First-principles data

Ti₄F₁₅ (1 0 2̄) [P2₁] by r²SCAN+U+rVV10 → surface energy 0.23 J/m2
La₃Al₂O₇ (0 0 1) [I4/mmm] by DFT (r2SCAN) → surface energy 0.94 J/m2
HgVO3 [P-1], (101) surface by r²SCAN+rVV10 → surface energy 0.57 J/m2
Sc₃TiN₄ (2 0 1) [Cmmm] by DFT (r2SCAN) → surface energy 1.35 J/m2